| Formula | Case | Theory | Remark | Ea(vacancy hop) − Ea(Zr self-hop), from barrier difference minus vacancy binding [eV] |
|---|---|---|---|---|
| Zr-site Ge in amorphous Ni50Zr50 | mean across local environments, one per site | DFT (r2SCAN) | this method missed its lab check; a learned potential made the glass; some hops differ from the host atom's; only 1 site gave a value; sites were chosen for an easy hop of the host's atom | 0.18 |
| Zr-site Li in amorphous Ru50Zr50 | mean across local environments, one per site | PBEsol on r2SCAN geometries | the same calculation in r2SCAN missed its lab check; a learned potential made the glass; some hops end in hardly any well; only 1 site gave a value; sites were chosen for an easy hop of the host's atom | -0.08 |